Calculated properties

Cr2Fe3Ge2 in R3m, no. 160 by r2SCAN -> unscreened plasma energy of free electrons 2.43 eV, least unscreened plasma energy over polarisations 1.46 eV, lowest plasmon 18.49 eV, sunlight absorbed by an opaque piece 44 %, daylight through a 10 nm film 22 %, width of hyperbolic range 0.00 eV
Y6C2TeS3 in C2/m by r2SCAN -> unscreened plasma energy of free electrons 2.94 eV, least unscreened plasma energy over polarisations 2.16 eV, lowest plasmon 16.77 eV, sunlight absorbed by an opaque piece 67 %, daylight through a 10 nm film 59 %, width of hyperbolic range 0.23 eV
TiTa3C4 in Pm-3m, no. 221 by r2SCAN -> unscreened plasma energy of free electrons 7.29 eV, lowest plasmon 23.75 eV, plasmonic quality −ε1/ε2 at 633 nm 0.42, sunlight absorbed by an opaque piece 38 %, daylight through a 10 nm film 49 %, mean interband ε2 from 800 to 2500 nm 9.2
Au4Zn2Ga in Cmcm, no. 63 by r2SCAN -> unscreened plasma energy of free electrons 7.65 eV, least unscreened plasma energy over polarisations 6.11 eV, lowest plasmon 11.57 eV, plasmonic quality −ε1/ε2 at 633 nm 1.0, sunlight absorbed by an opaque piece 22 %, daylight through a 10 nm film 21 %
MgV2Ni9 in P4/mmm, no. 123 by r2SCAN -> unscreened plasma energy of free electrons 1.98 eV, least unscreened plasma energy over polarisations 1.70 eV, lowest plasmon 11.31 eV, plasmonic quality −ε1/ε2 at 633 nm 0.23, sunlight absorbed by an opaque piece 32 %, daylight through a 10 nm film 10 %
CuAgAu in C2/m, no. 12 by r2SCAN -> unscreened plasma energy of free electrons 7.61 eV, least unscreened plasma energy over polarisations 7.11 eV, plasmonic quality −ε1/ε2 at 633 nm 2.5, sunlight absorbed by an opaque piece 20 %, daylight through a 10 nm film 48 %, width of hyperbolic range 0.00 eV
Sc2TiZn6 in P6/mmm, no. 191 by r2SCAN -> unscreened plasma energy of free electrons 4.54 eV, least unscreened plasma energy over polarisations 3.66 eV, lowest plasmon 14.34 eV, plasmonic quality −ε1/ε2 at 633 nm 0.29, sunlight absorbed by an opaque piece 43 %, daylight through a 10 nm film 32 %
LaAuZn2 in F-43m, no. 216 by r2SCAN -> unscreened plasma energy of free electrons 4.22 eV, lowest plasmon 12.88 eV, plasmonic quality −ε1/ε2 at 633 nm 1.1, sunlight absorbed by an opaque piece 32 %, daylight through a 10 nm film 38 %, mean interband ε2 from 800 to 2500 nm 57
RbAg2(CO3)2 in P-1, no. 2 by r2SCAN -> unscreened plasma energy of free electrons 1.44 eV, least unscreened plasma energy over polarisations 0.11 eV, lowest plasmon 1.30 eV, interband onset 0.33 eV, width of clear window above plasmon 0.58 eV, sunlight absorbed by an opaque piece 83 %
Sr3Ir in Cmcm, no. 63 by r2SCAN+rVV10 -> unscreened plasma energy of free electrons 2.59 eV, least unscreened plasma energy over polarisations 2.07 eV, lowest plasmon 6.29 eV, plasmonic quality −ε1/ε2 at 633 nm 0.14, sunlight absorbed by an opaque piece 50 %, daylight through a 10 nm film 38 %
La2Ir3AgGa4 in P-4m2, no. 115 by r2SCAN -> unscreened plasma energy of free electrons 3.84 eV, least unscreened plasma energy over polarisations 2.22 eV, lowest plasmon 13.60 eV, plasmonic quality −ε1/ε2 at 633 nm 0.05, sunlight absorbed by an opaque piece 39 %, daylight through a 10 nm film 26 %
NiPd2Ge4 in R-3m, no. 166 by r2SCAN -> unscreened plasma energy of free electrons 6.23 eV, least unscreened plasma energy over polarisations 4.35 eV, lowest plasmon 16.72 eV, plasmonic quality −ε1/ε2 at 633 nm 0.27, sunlight absorbed by an opaque piece 34 %, daylight through a 10 nm film 22 %
Ca2PtCu in P21/m, no. 11 by r2SCAN -> unscreened plasma energy of free electrons 3.87 eV, least unscreened plasma energy over polarisations 2.92 eV, lowest plasmon 6.98 eV, plasmonic quality −ε1/ε2 at 633 nm 0.16, sunlight absorbed by an opaque piece 46 %, daylight through a 10 nm film 34 %
La2Mg4CuAu in Amm2, no. 38 by r2SCAN -> unscreened plasma energy of free electrons 3.46 eV, least unscreened plasma energy over polarisations 3.13 eV, lowest plasmon 11.09 eV, plasmonic quality −ε1/ε2 at 633 nm 0.51, sunlight absorbed by an opaque piece 36 %, daylight through a 10 nm film 23 %
Ba2Ca2BiSbN in I4mm, no. 107 by r2SCAN+rVV10 -> unscreened plasma energy of free electrons 2.29 eV, least unscreened plasma energy over polarisations 1.98 eV, lowest plasmon 1.36 eV, width of clear window above plasmon 0.51 eV, sunlight absorbed by an opaque piece 72 %, daylight through a 10 nm film 69 %
MoCrGaC in P-6m2, no. 187 by r2SCAN -> unscreened plasma energy of free electrons 3.08 eV, least unscreened plasma energy over polarisations 1.72 eV, lowest plasmon 21.59 eV, sunlight absorbed by an opaque piece 46 %, daylight through a 10 nm film 26 %, width of hyperbolic range 0.00 eV